Calculations on a neutral N interstitial in Y5Si3 (space group I4/mcm) (32-atom cell) with vdW-DF-C09 yield an electronic DOS in a window of about ±0.4 eV centered on the Fermi energy of 0.980 states/eV per atom.
With RS-DDH, we obtain for substitutional As on the O site (site 4 of 4) in ZnLa2O4 (space group No. 2) (1-in-16 replacement) a computed largest energy gap near the Fermi level of 2.352 eV, a computed E_LUMO − E_HOMO of 2.352 eV, a total spin magnetic moment of the cell of 1 μ_B and a highest spin magnetic moment among all atomic sites of 0.390 μ_B.